Crystal  Space group  Functional  Result
tetragonal intermetallic MoIrGa  I4mm  DFT-r2SCAN  imaginary part of the interband dielectric function at 0.5 eV 24; imaginary part of the interband dielectric function at 0.75 eV 24; imaginary part of the interband dielectric function at 1 eV 28; imaginary part of the interband dielectric function at 1.25 eV 30; imaginary part of the interband dielectric function at 1.5 eV 22; imaginary part of the interband dielectric function at 2 eV 32
cubic intermetallic LaYPdAu  F4̄3m  DFT-r2SCAN  imaginary part of the interband dielectric function at 3 eV 7.7; imaginary part of the interband dielectric function at 5 eV 10
La2Ni4GaAs3  P-4m2  DFT-r2SCAN  imaginary part of the interband dielectric function at 0.5 eV 48; imaginary part of the interband dielectric function at 0.75 eV 29; imaginary part of the interband dielectric function at 1 eV 19; imaginary part of the interband dielectric function at 1.25 eV 18; imaginary part of the interband dielectric function at 1.5 eV 16; imaginary part of the interband dielectric function at 2 eV 14
monoclinic Rh1 S6 Te2  C2/m  r2SCAN+rVV10  imaginary part of the interband dielectric function at 0.5 eV 9.4; imaginary part of the interband dielectric function at 0.75 eV 8.4; imaginary part of the interband dielectric function at 1 eV 6.0; imaginary part of the interband dielectric function at 1.25 eV 4.6; imaginary part of the interband dielectric function at 1.5 eV 3.2; imaginary part of the interband dielectric function at 2 eV 5.6
trigonal Sr₃Au₂Zn₂Sb₄ (strontium gold zinc antimonide)  P3̄m1  r2SCAN+rVV10  imaginary part of the interband dielectric function at 0.5 eV 8.6; imaginary part of the interband dielectric function at 0.75 eV 4.4; imaginary part of the interband dielectric function at 1 eV 3.9; imaginary part of the interband dielectric function at 1.25 eV 3.6; imaginary part of the interband dielectric function at 1.5 eV 3.7; imaginary part of the interband dielectric function at 2 eV 13
Ta2Pt3Zn  P4/mmm  DFT-r2SCAN  imaginary part of the interband dielectric function at 3 eV 14; imaginary part of the interband dielectric function at 5 eV 11
Ca3RhGe3  Cmcm  DFT-r2SCAN  imaginary part of the interband dielectric function at 0.5 eV 16; imaginary part of the interband dielectric function at 0.75 eV 15; imaginary part of the interband dielectric function at 1 eV 16; imaginary part of the interband dielectric function at 1.25 eV 16; imaginary part of the interband dielectric function at 1.5 eV 17; imaginary part of the interband dielectric function at 2 eV 20
Er3Pt4  R-3  DFT-r2SCAN  imaginary part of the interband dielectric function at 3 eV 13; imaginary part of the interband dielectric function at 5 eV 7.4
BaMg6In4  P-6m2  DFT-r2SCAN  imaginary part of the interband dielectric function at 0.5 eV 59; imaginary part of the interband dielectric function at 0.75 eV 54; imaginary part of the interband dielectric function at 1 eV 45; imaginary part of the interband dielectric function at 1.25 eV 40; imaginary part of the interband dielectric function at 1.5 eV 35; imaginary part of the interband dielectric function at 2 eV 33
tetragonal SrGdFe₄C₄ (strontium gadolinium iron carbide)  P4/mmm  DFT-r2SCAN  imaginary part of the interband dielectric function at 3 eV 7.7; imaginary part of the interband dielectric function at 5 eV 8.4
MnPd2Pt5  I4/mmm  DFT-r2SCAN  imaginary part of the interband dielectric function at 3 eV 13; imaginary part of the interband dielectric function at 5 eV 4.9
tetragonal SrCoRuAs₂ (strontium cobalt ruthenium arsenide)  I4̄m2  DFT-r2SCAN  imaginary part of the interband dielectric function at 0.5 eV 20; imaginary part of the interband dielectric function at 0.75 eV 14; imaginary part of the interband dielectric function at 1 eV 23; imaginary part of the interband dielectric function at 1.25 eV 24; imaginary part of the interband dielectric function at 1.5 eV 21; imaginary part of the interband dielectric function at 2 eV 16